Calculated properties

ZnTe (P42/mnm, #136), +1.5% [110]/[001] shear strain; HSE06; mean distance to the closest neighbouring atom: 2.636 angstrom; minimum first-shell coordination distance d_min of Te: 2.633 angstrom; longest Te bond length in the first coordination shell: 2.694 angstrom
GaAl4N2P3 (I-4m2), +1% uniaxial strain along [001], other dimensions held; HSE06; mean distance to the closest neighbouring atom: 2.127 angstrom; minimum first-shell coordination distance d_min of N: 2.008 angstrom; longest N bond length in the first coordination shell: 2.013 angstrom
ordered SnS0.5Se0.5, isolated sheet; PBEsol; mean distance to the closest neighbouring atom: 2.626 angstrom; vertical height h between the lowest and highest atoms: 2.760 angstrom; a-axis lattice constant: 4.127 angstrom; unit cell dimension b: 4.224 angstrom; mean distance d_avg of the 3 nearest atoms from the Sn site: 2.752 angstrom
AuCu2GeTe4 (I-42m), +3% biaxial strain in the (001) plane, other dimensions held; r²SCAN; mean distance to the closest neighbouring atom: 2.637 angstrom; minimum first-shell coordination distance d_min of Te: 2.608 angstrom; longest Te bond length in the first coordination shell: 2.755 angstrom
BaAuAg (C2/m, #12), cell parameters taken from SrAuAg; PBEsol; mean distance to the closest neighbouring atom: 2.917 angstrom; mean distance d_avg of the 16 nearest atoms from the Ba site: 3.502 angstrom
In2SnS4 (Cmcm), on the lattice of Sc2SnS4; r²SCAN; mean distance to the closest neighbouring atom: 2.615 angstrom; mean distance d_avg of the 6 nearest atoms from the In site: 2.625 angstrom
SnGe5 (P21/m, #11), ε_biax = +1.5% in the (001) plane, all other strains zero; r²SCAN; mean distance to the closest neighbouring atom: 2.510 angstrom; minimum first-shell coordination distance d_min of Sn: 2.623 angstrom; longest Sn bond length in the first coordination shell: 2.658 angstrom
C18H18Cl2N2O2 (P-1, #2), ε_biax = -3% in the (010) plane, all other strains zero; r²SCAN+D3(BJ); mean distance to the closest neighbouring atom: 1.138 angstrom; minimum first-shell coordination distance d_min of Cl: 1.740 angstrom; longest Cl bond length in the first coordination shell: 1.740 angstrom
Mg8SeTe7 (Pmm2), +4.5% uniaxial strain along [010], other dimensions held; HSE06; mean distance to the closest neighbouring atom: 2.781 angstrom; minimum first-shell coordination distance d_min of Se: 2.669 angstrom; longest Se bond length in the first coordination shell: 2.679 angstrom
SrAu2Sn2 (P4/nmm, #129), cell parameters taken from SrAu2Zn2; r²SCAN; mean distance to the closest neighbouring atom: 2.731 angstrom; d_avg (Sn site to first-shell neighbours): 2.617 angstrom
Ti2InN (P63/mmc), +1.6% biaxial strain in the (10-10) plane, other dimensions held; r²SCAN; mean distance to the closest neighbouring atom: 2.333 angstrom; minimum first-shell coordination distance d_min of Ti: 2.103 angstrom; longest Ti bond length in the first coordination shell: 2.118 angstrom
In4Al3NAs6 (R3m, #160), ε_biax = +4.5% in the (0001) plane, all other strains zero; r²SCAN; mean distance to the closest neighbouring atom: 2.488 angstrom; minimum first-shell coordination distance d_min of As: 2.472 angstrom; longest As bond length in the first coordination shell: 2.699 angstrom